DFT results

1. Ba3Cu11 in Immm: r²SCAN ΔEf 0.02 eV atom⁻¹
2. Ti₈CoGa₂ in Immm: r²SCAN ΔEf -0.25 eV atom⁻¹
3. TaNb₂Si₂ in P4/mbm: r²SCAN ΔEf -0.69 eV atom⁻¹
4. CaCu₂GeSe₄ in I-42m: r²SCAN ΔEf -0.72 eV atom⁻¹
5. LiAg2InCl6 in R3: r²SCAN ΔEf -1.22 eV atom⁻¹
6. Cs₂NaTmBr₆ in Fm-3m: r2SCAN+rVV10 ΔEf -2.11 eV atom⁻¹
7. Ti₅Fe₄Ni in P4/mmm: r²SCAN ΔEf -0.25 eV atom⁻¹
8. ScAgZnAl in F-43m: r²SCAN ΔEf -0.34 eV atom⁻¹
9. V₄CrSi₃ in I4/mcm: r²SCAN ΔEf -0.55 eV atom⁻¹
10. RbCaIrH6 in F-43m: r²SCAN ΔEf -0.54 eV atom⁻¹
11. Rb₂In₃ in I4/mmm: r²SCAN ΔEf -0.27 eV atom⁻¹
12. MnFe₅ in Amm2: r²SCAN ΔEf 0.15 eV atom⁻¹
13. Ba₃CaPa₂N₆ in C2/m: r²SCAN ΔEf -1.36 eV atom⁻¹
14. Ni₂PtSn in P4/mmm: r²SCAN ΔEf -0.26 eV atom⁻¹
15. C₁₇H₂₁N in P-1: r2SCAN+rVV10 ΔEf -0.05 eV atom⁻¹
16. Tl2WO4 in P-3m1: r²SCAN ΔEf -1.75 eV atom⁻¹ [expt.: Tl2WO4 (phase not stated): formation enthalpy -1159 kJ/mol (298 K)]
17. Y₃AlTe₆ in Cmc2₁: r2SCAN+rVV10 ΔEf -1.35 eV atom⁻¹
18. MnPdPt₂ in P4/mmm: r²SCAN ΔEf -0.44 eV atom⁻¹
19. CeMg₂TiN₄ in Pmn2₁: r²SCAN ΔEf -1.38 eV atom⁻¹
20. C₆H₁₀Br₄FeN₂ in P2₁/m: r2SCAN+rVV10 ΔEf -0.27 eV atom⁻¹
21. RbCoTeO6 in P312: r2SCAN+U ΔEf -1.12 eV atom⁻¹
22. Zr₆AlSn in P-6m2: r²SCAN ΔEf -0.34 eV atom⁻¹
23. Zr3Mn8Si in Cm: r²SCAN ΔEf -0.11 eV atom⁻¹
24. SbSAt in Pnma: r2SCAN+rVV10 ΔEf -0.30 eV atom⁻¹